First-principles data

We ran HSE06 hybrid DFT on an O vacancy near the interface of SiO₂ on the polar faces of 4H-SiC (3.1 Å into a-SiO₂ from interface 1, SiO₂/4H-SiC(0001) (Si face)) (remark: one site in one model; shallow levels aren't counted) and found that its stable charge with the Fermi level at the VBM of 4H-SiC is 2 e and its stable charge with the Fermi level at the CBM of 4H-SiC is 0.00 e.